Calculated properties

crystal & space group & system & method & remark & E$_{surf}$ [J m⁻²] \\
\hline
hexagonal Li$_{3}$As (lithium arsenide) & P6/mmm, hexagonal & (11$\bar{2}$0) surface, 4.5 Å thick & DFT (PBEsol) & doubtful: it includes the strain energy of another functional's geometry & 0.45 \\
CoNiSi4 & P4/mmm & (101) surface, 6.2 Å film & DFT (PBE) & doubtful: it includes the strain energy of another functional's geometry & 1.35 \\
rock-salt ZnO & Fm-3m & (110) surface, 6.0 Å film & PET-MAD-S 1.6 (machine-learned potential) & - & 1.69 \\
Ni2SeS & P-6m2 & (11-20) surface, 5.4 Å film & DFT (PBE) & - & 0.44 \\